First-principles data

When the ScPt (110)/AlInN₂ (100) [wurtzite (11-20)] contact is calculated with r2SCAN+rVV10 with HSE06 band edges (remark: this method failed a lab check: a barrier's change between two metals on one substrate), the Schottky barrier to the conduction band is 0.781 eV and the Schottky barrier to the valence band is 1.73 eV.
We ran r2SCAN+rVV10 on CoGa (110) grown on body-centered cubic W (110), fit 2 and found that its work of interfacial separation is 4.21 J/m^2, its minimum atom–atom distance between film and substrate is 2.43 Å and its contact potential difference Φ(film) − Φ(substrate) is -0.0113 eV.
We ran r2SCAN on the PdIn/InAs (001) contact and found that its specific interfacial energy is 0.766 J/m^2.
We ran r2SCAN+rVV10 on Sc₂Te₃ (001) grown on Sr₂SnS₄ (100), fit 2 and found that its work of interfacial separation is 0.693 J/m^2, its minimum atom–atom distance between film and substrate is 2.45 Å and its dipole-induced potential shift at the interface is 1.18 eV.
When RbCl (100)/SrSi₆N₈ (100) is calculated with r2SCAN+rVV10 with HSE06 band edges, the valence-band edge of the film above that of the substrate is -2.16 eV and the conduction-band edge of the film above that of the substrate is -0.307 eV.
When ZrSiSe (001) grown on Ru (0001), fit 3 is calculated with r2SCAN+rVV10, the work of interfacial separation is 1.96 J/m^2, the minimum atom–atom distance between film and substrate is 2.42 Å and the contact potential difference Φ(film) − Φ(substrate) is -0.176 eV.
When hexagonal Si₃N₄ (101̄0) grown on ZnSnP₂ (110) is calculated with r2SCAN+rVV10, the work of interfacial separation is 1.60 J/m^2, the minimum atom–atom distance between film and substrate is 1.69 Å and the dipole-induced potential shift at the interface is -0.363 eV.
When R3m NiS(02-21) on F-43m InSb(110) is calculated with r2SCAN+rVV10 with HSE06 band edges (remark: this method failed a lab check: a barrier's change between two metals on one substrate), the Schottky barrier to the conduction band is -0.121 eV and the Schottky barrier to the valence band is 0.210 eV.
We ran r2SCAN+rVV10 on Pr (0001) grown on YB₄ (100) and found that its work of interfacial separation is 2.98 J/m^2, its minimum atom–atom distance between film and substrate is 2.77 Å and its contact potential difference Φ(film) − Φ(substrate) is -0.418 eV.
When PrScO₃ (101) grown on AgCuS (010) is calculated with r2SCAN+rVV10, the work of interfacial separation is 1.16 J/m^2, the minimum atom–atom distance between film and substrate is 1.82 Å and the dipole-induced potential shift at the interface is -2.01 eV.
We ran a dielectric-dependent hybrid + SOC on the KSb₀.₅Ta₀.₅O₃/SrTiO₃ interface, (001) orientation, at the in-plane lattice constant of Sr₀.₅Pb₀.₅TiO₃ (remark: this method failed a lab check: barrier for electrons) and found that its conduction-band edge of the second layer above that of the first layer is -1.07 eV.
When HfSi₂ (010) grown on TiAlN₂ (001) [rock salt (100)] is calculated with r2SCAN+rVV10, the work of interfacial separation is 2.94 J/m^2, the minimum atom–atom distance between film and substrate is 2.62 Å and the contact potential difference Φ(film) − Φ(substrate) is 3.77 eV.